First-principles data

## orthorhombic PbS2Se2Zn3 in Cmm2
PBEsol+D3(BJ) results
remark: doubtful: it relaxed to a cell whose proportions differ from the given one's by over 8%
hole effective mass (harmonic mean over directions): 0.729 m_0
G_VRH: 17.04 GPa
VRH Young's modulus: 46.40 GPa
ν (Hill average): 0.362
polycrystalline longitudinal sound velocity: 3.660 km/s

## CrGeO4 in P-421m
TPSS results
total magnetic moment per atom: 0.33 Bohr magnetons per atom